compound  space group  theory  remark  result
Rh4AuZnGa2  P4/mmm  r²SCAN  -  ρλ product along the least favorable axis 11.2 ×10⁻¹⁶ Ω m²
U4Pt11Ga20  #12  r²SCAN  -  closest Pt–Ga contact distance 2.49 Å; closest U–Ga contact distance 2.97 Å
6H-BaTcO3  -  r²SCAN  -  C11 251 GPa; C12 90.3 GPa; C13 86.3 GPa; C33 239 GPa; C44 66.7 GPa
Ba2AgSn7  #115  r²SCAN  -  wavelength at the reflectance minimum 480 nm; reflectance R(λ_dip) 58 %
Ca2Os2O7  C2  r²SCAN  -  C11 300 GPa; C12 108 GPa; C13 115 GPa; C22 237 GPa; C23 104 GPa; C33 328 GPa
Sr2Cu3AlGe4  #115  r²SCAN  -  reflectivity for light of wavelength 450 nm 45 %; reflectivity for light of wavelength 550 nm 40 %; reflectivity for light of wavelength 633 nm 44 %; reflectivity for light of wavelength 650 nm 46 %
IrB  #187  r²SCAN  elastically unstable  density 15.7 g/cm³
Ba6CuIn2N  #12  r²SCAN  -  EFG V_zz (Cu) -0.37 ×10²¹ V/m²; Cu quadrupolar asymmetry parameter η_Q 0.75; absolute value of the nuclear quadrupole coupling constant of copper 1.94 MHz; maximum copper nuclear quadrupole resonance (NQR) frequency 1.06 MHz; EFG V_zz (In) 3.56 ×10²¹ V/m²; In quadrupolar asymmetry parameter η_Q 0.75